Computed values

ordered InTe0.5Se0.5, P_Te center in a sheet, doped with 11.1% phosphorus by DFT-PBE (remark: doubtful) => electron affinity 5.2 eV
(001)-oriented monoclinic InTaS2Se2 surface [P2_1/c, No. 14], 12.7-Å-thick slab by DFT-PBEsol => electron affinity 5.6 eV
MgCdSTe [R3m], (11-20) surface, 8.6 Å film by DFT-PBEsol => electron affinity 4.0 eV
hafnium dioxide (HfO2), (100) surface slab, ca. 12 Å thick, outermost oxygen exchanged for selenium by DFT-r2SCAN => electron affinity 4.9 eV
In6Te5S, two-dimensional structure by DFT-PBE (remark: doubtful) => electron affinity 4.1 eV
(10-10)-oriented B4 zinc monoxide surface, 8.4-Å-thick slab by DFT-PBE => electron affinity 4.4 eV [measured: electron affinity = 4.6 eV (single crystal, (10-10) face, sputtered and annealed, extrapolated to time zero after annealing, ARUPS)]
α-SnO [P4/nmm], sheet, 1 layer by DFT-PBEsol => electron affinity 2.5 eV [measured: SnO (P4/nmm): electron affinity = 3.8 eV (printed film about 4 nm thick, UPS)]
CuTaO3 [R-3c], (11-20) surface, 10.3 Å film by RPBE => electron affinity 4.2 eV